Computed values

formula  space group  case  theory  5 nm particle formation energy from slabs optimized with a machine learning potential rather than DFT [eV/atom]
YSc3O6  Ia-3  face: (2 1 1)  r²SCAN, with faces that a learned potential relaxed and DFT didn't  -3.692
Hf3Ni3Sb4  I-43d  -  r²SCAN+rVV10, with faces that a learned potential relaxed and DFT didn't  -0.395
Ba3ZnNb2O9  P-3m1  face: (0 0 1)  r²SCAN, with faces that a learned potential relaxed and DFT didn't  -2.889
Au3F8  P21/c  -  r²SCAN+rVV10, with faces that a learned potential relaxed and DFT didn't  -1.104